Calculated properties

At the PBE level, KBiMn2O6 [Ima2] shows a volume of 12.7 Å³/atom.
According to G0W0 from r²SCAN, SrBe3O4 [P-62c] has a least direct gap by G0W0 from r2SCAN of 6.78 eV and an excess of the least direct gap over the band gap by G0W0 from r2SCAN of 0.00 eV.